silicon (111) surface strained by −0.5% with iodine on two-thirds of its sites and hydrogen on the rest by GGA-PBEsol (remark: counted from the hydrogen-terminated face) => Δ(surface stress) -0.547 N/m
CN adsorbed on the C-terminated 3C-SiC(111) surface by our DFT code (LDA) (remark: counted from the hydrogen-terminated face) => Δ(surface stress) -1.89 N/m
H/OLi/SiH3-functionalized 3C-SiC(111) (Si face, 1/3 coverage each, ε = −2.5%) by GGA-PBEsol (remark: counted from the hydrogen-terminated face) => Δ(surface stress) -0.168 N/m
diamond (111) terminated with 2/3 F and 1/3 OH by our DFT code (LDA) (remark: counted from the hydrogen-terminated face) => Δ(surface stress) -3.86 N/m
⅓ Br + ⅓ Cl + ⅓ NC on Si(111) at +1% strain by our DFT code (LDA) (remark: counted from the hydrogen-terminated face) => Δ(surface stress) -0.0152 N/m
Br-terminated Si-face 3C-SiC(111) under −2.05% strain by GGA-PBEsol (remark: counted from the hydrogen-terminated face) => Δ(surface stress) -11.1 N/m
germanium (111) surface strained by +0.5% with hydrogen on two-thirds of its sites and antimony on the rest by VASP (PBE) (remark: counted from the hydrogen-terminated face) => Δ(surface stress) -0.169 N/m
3C-SiC(111) Si face with a mixed CN/Sb (2:1) termination at a strain of −2% by GGA-PBEsol (remark: counted from the hydrogen-terminated face) => Δ(surface stress) -5.52 N/m
Br/CN/OH-terminated Si(111) (1:1:1) by GGA-PBEsol (remark: counted from the hydrogen-terminated face) => Δ(surface stress) -0.0772 N/m
⅔ CN + ⅓ I on the Si face of 3C-SiC(111) at −1% strain by GGA-PBEsol (remark: counted from the hydrogen-terminated face) => Δ(surface stress) -6.19 N/m
Ge(111) terminated with 2/3 ML CH3 and 1/3 ML SiH3 under −1% strain by GGA-PBEsol (remark: counted from the hydrogen-terminated face) => Δ(surface stress) -0.313 N/m
Si-polar 3C-SiC(111) surface with 2/3 ML of Cl and 1/3 ML of F at a strain of +2.5% by our DFT code (LDA) (remark: counted from the hydrogen-terminated face) => Δ(surface stress) -1.12 N/m